DFT results

HSE06 gives SrCaBiI [R3m] a calculated smallest direct gap of 1.653 eV and a hole mass (harmonic mean over directions) of 0.398 m_e.
r2SCAN predicts that La2NiP2 [I4/mmm] (remark: without LO-TO splitting) has a highest zone-center phonon of 414 cm-1.
HSE06+D3(BJ) predicts that Ti₂WMoS₂Se₆ [Pmm2] ((010) in-plane biaxial strain of +2%) has a density of states within about 0.4 eV of the Fermi level of 0.276 states/eV per atom, an energy relative to the unstrained cell of 10.42 meV/atom and a mean in-plane stress, positive in tension of 4.277 GPa.
PET-OMat-S (machine-learned potential) predicts that Ge₇SSe₅Te [R3m] has a bulk modulus of 34 GPa.
PBEsol gives Ga₂Al₄P₃As₃ [P3m1] a lowest optical phonon at the zone centre (negative if imaginary) of 44.59 cm⁻¹.
OFR2 predicts that ScAgZnAl [F-43m] has a volume of 16.6 Å³/atom.
LDA predicts that Rb₃SeO₄H [P4̄3m] (remark: without LO-TO splitting) has a highest zone-center phonon of 834 cm-1.
TASK predicts that LaBiGa2O6 [Imm2] (on the lattice of LaBiAl2O6) has a calculated smallest direct gap of 4.504 eV.
LDA predicts that CuAu-ordered CuAlSe2 [P-4m2] (+1.6% uniaxial strain along [110]) (remark: without LO-TO splitting) has a highest zone-center phonon of 378 cm-1.
rVV10 predicts that Po₃SeS₅ [P1] has a bulk modulus of 31 GPa.
PET-OMat-S (machine-learned potential) predicts that In2BN2P [Imm2] has a shear modulus (Hill average) of 62.23 GPa, a Young's modulus (Hill average) of 159.4 GPa, a Poisson's ratio (Hill average) of 0.281, a longitudinal speed of sound in a polycrystal of 5.986 km/s, a transverse speed of sound in a polycrystal of 3.303 km/s and an elastic Debye temperature of 449.1 K.
PBEsol predicts that Rh₄Sn₃Pb₅ [P4̄3m] (uniaxial [110] strain of -1.2%) has an energy relative to the unstrained cell of 0.297 meV/atom and a uniaxial stress, positive in tension of -0.447 GPa.
HSE06 predicts that Ge2Si [P3m1] (-0.75% biaxial strain in the (0001) plane) has a calculated smallest direct gap of 1.628 eV.
MS-PBEl gives Hf₃In [Pm3̄n] (fixed Ta₃In cell) a density of states within about 0.2 eV of the Fermi level of 0.822 states/eV per atom.
r2SCAN predicts that sodium antimonite [C2/c] has a calculated smallest direct gap of 1.761 eV.
SevenNet-0 (machine-learned potential) predicts that TlInBi2O8 [C2/m] has a formation energy of -0.78 eV/atom.
HSE06 predicts that Rb₃K₃TeS₂Se₃ [R3] (uniaxial [11̄00] strain of +1.5%) has a mean transverse strain of -0.461 %.
LDA predicts that Ba₂SrCaSe₄ [Cmmm] has a mean electronic relative permittivity of 5.745 and a long-wavelength refractive index (mean over directions) of 2.397.
HSE06+D3(BJ) gives Ge₂STe₃ [Cm] (fixed Si₂STe₃ cell) (remark: doubtful: the gap is so narrow that the bands may be crossed or inverted) a calculated smallest direct gap of 0.514 eV.
LDA gives Y₃Sb₂Te [P3̄m1] a density of states within about 0.2 eV of the Fermi level of 0.297 states/eV per atom.
MACE-MPA-0 (machine-learned potential) predicts that Sb₂O₂Se [I4/mmm] has a formation energy of -0.97 eV/atom.
HISS predicts that Ti₃Pt₂CoAl₃ [P6̄2m] has a density of states within about 0.2 eV of the Fermi level of 0.181 states/eV per atom, a shear modulus (Hill average) of 96.93 GPa, a Young's modulus (Hill average) of 247.7 GPa, an elastic constant C11 of 320.3 GPa, an elastic constant C12 of 132.6 GPa and an elastic constant C13 of 127.1 GPa.
MACE-MPA-0 (machine-learned potential) gives MoAl [Cm] a formation energy of -0.16 eV/atom.
When LaGaO3 (orthorhombic, Pnma) is measured, the static permittivity is 25 (at 1 MHz). r²SCAN+D3(BJ) gives rhombohedral lanthanum gallate a static dielectric constant of 29.2.